Computed values

Q: What does HSE06 give for scandium substituting for hafnium (Sc(Hf)) in monoclinic HfO2 (space group P21/c) (spin magnetic moments of 2 and 1 μB in charge states +1 and 0, respectively) (remark: the same atoms are lower as another defect; such values missed their lab check)?
A: The ħΩ (charge +1, +1/0 configuration coordinate) is 28 meV, the structural relaxation energy of the q = 0 state from the atomic positions of the q = +1 state is 1.16 eV, the dimensionless Huang–Rhys coupling constant S for the defect relaxing in charge state 0 from its charge +1 geometry is 32, the ħΩ (charge 0, +1/0 configuration coordinate) is 30 meV and the photoluminescence linewidth at 0 K for recombination of a conduction-band electron with the defect in charge state +1 is 0.46 eV.